First-principles data

1. NV⁻ in diamond with back Si, 2% ¹³C and 2.5% ²⁹Si: VASP (PBE) and PyCCE nuclear memories per centre 0.588, Ramsey time T2* 1.40 µs, Hahn-echo time T2 0.507 ms